{"formula": "4H-SiC", "sg": "P63mc", "case": "C on Si's site next to vanadium (V, which isn't a vacancy) on Si's site, 4H polytype, charge 0, C1 symmetry, local vibrational mode: the 3rd highest of 6, mostly of atoms other than the defect's C, in a phonon gap", "xc": "r2SCAN", "remark": "its lab check passed, but had no case like this", "harmonic vibrational frequency [cm^-1]": 697, "harmonic vibrational wavenumber after ¹²C → ¹³C isotopic substitution of the defect's C [cm^-1]": 695}
{"formula": "CuAu-I ordered In₀.₅Ga₀.₅As", "sg": "#115", "case": "complex of Be substituting for Ga and Si substituting for In (Be(Ga)–Si(In)), In and Ga in alternate (001) planes (the real alloy is mostly random), charge 0, C1 symmetry, local vibrational mode: the 6th highest of 6", "xc": "r2SCAN", "harmonic vibrational frequency [cm^-1]": 340, "harmonic frequency with the defect's ²⁸Si replaced by ³⁰Si [cm^-1]": 332}
{"formula": "monoclinic zirconia", "sg": "#14", "case": "complex of C substituting for O and N substituting for O (C(O)–N(O)), charge +1, at a 3-fold site of O, C1 symmetry, local vibrational mode: the only one, mainly a stretch of N-C", "xc": "HSE06 at r²SCAN's lattice", "remark": "its lab check passed, but had no case like this", "harmonic vibrational frequency [cm^-1]": 1550}
{"formula": "hydroxylated (1̄11) face of monoclinic-phase HfO₂ with singly coordinated OH at 2.3 nm⁻² and bridging OH at 2.3 nm⁻²", "case": "band of the O-H stretch of OH bonded to two Hf (one mode per cell) at the reacting site after the step O-MoF5* + H2O → O-MoF4(OH)* + HF (earlier: MoF6 binds at O-H and loses F as HF), 1.3 nm² cell", "xc": "PBEsol", "remark": "such values missed their lab check in r2SCAN+rVV10; other bonds also changed, which the equation doesn't show; the product may have lower forms", "harmonic frequency [cm^-1]": 3743}
{"formula": "Si(111) slab with H atoms on the remaining surface sites", "case": "band of the bend of SiH bonded to three Si (4 modes per cell) at the reacting site after the step B2H6(g) → BH3* + BH3(g) (at two neighbouring top atoms (bare Si and bare Si)), 1.2 nm² cell", "xc": "rev-vdW-DF2", "remark": "the product may have lower forms", "intensity-weighted average harmonic wavenumber [cm^-1]": 598}
{"formula": "amorphous InGaZnO₄ slab bearing 6.9 OH per square nanometer of surface", "case": "band of the antisymmetric deformation of CH3 bonded to Ga (2 modes per cell) at the reacting site after the step O-GaMe2* + H2O → O-GaMe(OH)* + CH4 (earlier: GaMe3 binds at O-H and loses Me as CH4), 1.2 nm² cell", "xc": "r²SCAN+rVV10", "remark": "such values missed their lab check in r2SCAN+rVV10; one small patch, and a learned potential made the glass; the product may have lower forms", "intensity-weighted average harmonic wavenumber [cm^-1]": 1451, "harmonic frequency with H replaced by D [cm^-1]": 1048}
{"formula": "surface-hydroxylated α-Al₂O₃(0001) with bridge-bonded OH at an areal density of 15.3 nm⁻²", "case": "band of the symmetric Hf-O stretch of O bonded to two Al and Hf (mixed with the skeletal bend at Al bonded to six O; bend of OH bonded to two Al and Hf; one mode per cell) at the reacting site before the step O-H* + (O)2HfCl2* → (O)3HfCl* + HCl (earlier: HfCl4 binds at O-H and loses Cl as HCl, then the grafted group loses Cl as HCl to another O-H), 1.4 nm² cell", "xc": "r²SCAN+rVV10", "remark": "such values missed their lab check in r2SCAN+rVV10", "harmonic frequency [cm^-1]": 877}
{"formula": "a-Si₃N₄ with NH₂ and NH surface densities of 4.3 and 4.3 nm⁻²", "case": "band of the antisymmetric Si-C stretch of CH3 bonded to Si (mixed with the antisymmetric Si-N stretch of N bonded to three Si; the higher in wavenumber of 2 such; one mode per cell) at the reacting site after the step N-H* + SiMe3(NMe2) → N-SiMe3* + HNMe2, 1.2 nm² cell", "xc": "r²SCAN+rVV10", "remark": "such values missed their lab check in r2SCAN+rVV10; one small patch, and a learned potential made the glass; the product may have lower forms; less sure, as it couples to atoms that were held", "harmonic frequency [cm^-1]": 721}
{"formula": "2H-MoS2", "sg": "P63/mmc", "case": "Se on S's site next to interstitial H, 2H polytype, at the measured lattice, charge -1, Cs symmetry, local vibrational mode: the 2nd highest of 3, a bend or wag of H across its bond to S", "xc": "PBEsol", "harmonic vibrational frequency [cm^-1]": 693}
{"formula": "bare Mo(110)", "case": "band of the wag of H bonded to Mo and Si (one mode per cell) at the reacting site before the step SiH2* → SiH* + H* (earlier: SiH4 dissociates at its bond to H, then the fragment gives H to the face), 1.1 nm² cell", "xc": "rev-vdW-DF2", "remark": "such values missed their lab check in r2SCAN+rVV10", "harmonic frequency [cm^-1]": 293}
{"formula": "α-cristobalite SiO2(101) with 4.9 single silanols per nm²", "case": "band of the O-H stretch of weakly hydrogen-bonded OH bonded to Si (one mode per cell) at the reacting site after the step O-H* + Hf(MeCp)2Me(OMe) → O-Hf(MeCp)2Me* + MeOH, 1.6 nm² cell", "xc": "r²SCAN+rVV10", "remark": "such values missed their lab check in r2SCAN+rVV10; the product may have lower forms", "harmonic frequency [cm^-1]": 3739, "harmonic frequency with H replaced by D [cm^-1]": 2723}
{"formula": "beta-gallium oxide", "sg": "#12", "case": "complex of N substituting for O and Si substituting for Ga (N(O)–Si(Ga)), charge 0, at a 4-fold site of O and a 4-fold site of Ga, Cs symmetry, local vibrational mode: the highest of 4, shared by the defect's N and Si", "xc": "HSE06 at r²SCAN's lattice", "remark": "its lab check passed, but had no case like this", "harmonic vibrational frequency [cm^-1]": 933}